Simulation summary

| compound | space group | method | result |
|---|---|---|---|
| Ti5Ge3 | No. 193 | DFT (r2SCAN) | principal EFG component Vzz at the Ge site 7.75 ×10²¹ V/m²; EFG asymmetry parameter η at the Ge site 0.69; size of the Ge NMR quadrupolar coupling CQ 36.7 MHz; highest zero-field quadrupole resonance frequency of the Ge nuclei 5.88 MHz |
| MnGeOS | No. 129 | DFT (r2SCAN) | principal EFG component Vzz at the Mn site 9.83 ×10²¹ V/m²; EFG asymmetry parameter η at the Mn site 0.00; size of the Mn NMR quadrupolar coupling CQ 78.4 MHz; highest zero-field quadrupole resonance frequency of the Mn nuclei 23.5 MHz; principal EFG component Vzz at the Ge site -9.73 ×10²¹ V/m²; EFG asymmetry parameter η at the Ge site 0.00 |
| ScHfFeRu | P4mm | DFT (r2SCAN) | principal EFG component Vzz at the Sc site 0.12 ×10²¹ V/m²; EFG asymmetry parameter η at the Sc site 0.00; size of the Sc NMR quadrupolar coupling CQ 0.620 MHz; highest zero-field quadrupole resonance frequency of the Sc nuclei 0.133 MHz; principal EFG component Vzz at the Hf site 6.12 ×10²¹ V/m²; EFG asymmetry parameter η at the Hf site 0.00 |
| GaNbRh2 | No. 139 | DFT (r2SCAN) | principal EFG component Vzz at the Ga site 2.34 ×10²¹ V/m²; EFG asymmetry parameter η at the Ga site 0.00; size of the Ga NMR quadrupolar coupling CQ 9.69 MHz; highest zero-field quadrupole resonance frequency of the Ga nuclei 4.84 MHz |
| Am2CoBaS5 | No. 140 | DFT (r2SCAN) | principal EFG component Vzz at the Ba site -3.07 ×10²¹ V/m²; EFG asymmetry parameter η at the Ba site 0.00; size of the Ba NMR quadrupolar coupling CQ 17.5 MHz; highest zero-field quadrupole resonance frequency of the Ba nuclei 8.75 MHz; principal EFG component Vzz at the Co site -8.37 ×10²¹ V/m²; EFG asymmetry parameter η at the Co site 0.00 |
| SnZnY | No. 194 | DFT (r2SCAN) | principal EFG component Vzz at the Zn site 1.47 ×10²¹ V/m²; EFG asymmetry parameter η at the Zn site 0.00; size of the Zn NMR quadrupolar coupling CQ 4.33 MHz; highest zero-field quadrupole resonance frequency of the Zn nuclei 1.30 MHz; principal EFG component Vzz at the Sn site -4.40 ×10²¹ V/m²; EFG asymmetry parameter η at the Sn site 0.00 |
| Al4NiFeY2 | No. 38 | DFT (r2SCAN) | principal EFG component Vzz at the Fe site -1.79 ×10²¹ V/m²; EFG asymmetry parameter η at the Fe site 0.06; principal EFG component Vzz at the Ni site 3.02 ×10²¹ V/m²; EFG asymmetry parameter η at the Ni site 0.06; size of the Ni NMR quadrupolar coupling CQ 11.8 MHz; highest zero-field quadrupole resonance frequency of the Ni nuclei 5.92 MHz |
| GaV2Nb | No. 123 | DFT (r2SCAN) | principal EFG component Vzz at the Nb site 4.25 ×10²¹ V/m²; EFG asymmetry parameter η at the Nb site 0.00; size of the Nb NMR quadrupolar coupling CQ 32.9 MHz; highest zero-field quadrupole resonance frequency of the Nb nuclei 5.48 MHz; principal EFG component Vzz at the V site -3.05 ×10²¹ V/m²; EFG asymmetry parameter η at the V site 0.00 |
| CaRuSn4 | I4/mcm | DFT (r2SCAN) | principal EFG component Vzz at the Ca site -3.46 ×10²¹ V/m²; EFG asymmetry parameter η at the Ca site 0.00; size of the Ca NMR quadrupolar coupling CQ 3.41 MHz; highest zero-field quadrupole resonance frequency of the Ca nuclei 0.732 MHz; principal EFG component Vzz at the Sn site -11.1 ×10²¹ V/m²; EFG asymmetry parameter η at the Sn site 0.92 |
| Sn3Pt2MgBa2 | No. 8 | DFT (r2SCAN) | principal EFG component Vzz at the Mg site 2.69 ×10²¹ V/m²; EFG asymmetry parameter η at the Mg site 0.19; size of the Mg NMR quadrupolar coupling CQ 12.9 MHz; highest zero-field quadrupole resonance frequency of the Mg nuclei 3.85 MHz |
| LiAgAt2 | P3m1 | r²SCAN+rVV10 | principal EFG component Vzz at the Li site 0.011 ×10²¹ V/m²; EFG asymmetry parameter η at the Li site 0.00; size of the Li NMR quadrupolar coupling CQ 0.010 MHz; highest zero-field quadrupole resonance frequency of the Li nuclei 0.005 MHz; principal EFG component Vzz at the Ag site -0.48 ×10²¹ V/m²; EFG asymmetry parameter η at the Ag site 0.00 |
| La2Ru2Ga | C2/c | DFT (r2SCAN) | principal EFG component Vzz at the La site 15.5 ×10²¹ V/m²; EFG asymmetry parameter η at the La site 0.97; size of the La NMR quadrupolar coupling CQ 77.2 MHz; highest zero-field quadrupole resonance frequency of the La nuclei 14.9 MHz; principal EFG component Vzz at the Ru site -12.0 ×10²¹ V/m²; EFG asymmetry parameter η at the Ru site 0.76 |
| BiY2As | No. 194 | r²SCAN+rVV10 | principal EFG component Vzz at the Y site -1.87 ×10²¹ V/m²; EFG asymmetry parameter η at the Y site 0.00; principal EFG component Vzz at the Bi site -3.45 ×10²¹ V/m²; EFG asymmetry parameter η at the Bi site 0.00; size of the Bi NMR quadrupolar coupling CQ 35.2 MHz; highest zero-field quadrupole resonance frequency of the Bi nuclei 5.87 MHz |
| GaHo | No. 63 | DFT (r2SCAN) | principal EFG component Vzz at the Ga site 3.33 ×10²¹ V/m²; EFG asymmetry parameter η at the Ga site 0.97; size of the Ga NMR quadrupolar coupling CQ 13.8 MHz; highest zero-field quadrupole resonance frequency of the Ga nuclei 7.88 MHz |
| Ta2PdSe2S4 | C2/m | r²SCAN+rVV10 | principal EFG component Vzz at the Ta site -13.0 ×10²¹ V/m²; EFG asymmetry parameter η at the Ta site 0.98; size of the Ta NMR quadrupolar coupling CQ 999 MHz; highest zero-field quadrupole resonance frequency of the Ta nuclei 192 MHz; principal EFG component Vzz at the Se site 12.9 ×10²¹ V/m²; EFG asymmetry parameter η at the Se site 0.87 |
| Zr3Ir2CuGa2Al | Amm2 | DFT (r2SCAN) | principal EFG component Vzz at the Cu site 3.38 ×10²¹ V/m²; EFG asymmetry parameter η at the Cu site 0.17; size of the Cu NMR quadrupolar coupling CQ 18.0 MHz; highest zero-field quadrupole resonance frequency of the Cu nuclei 9.04 MHz; principal EFG component Vzz at the Ga site -5.10 ×10²¹ V/m²; EFG asymmetry parameter η at the Ga site 0.87 |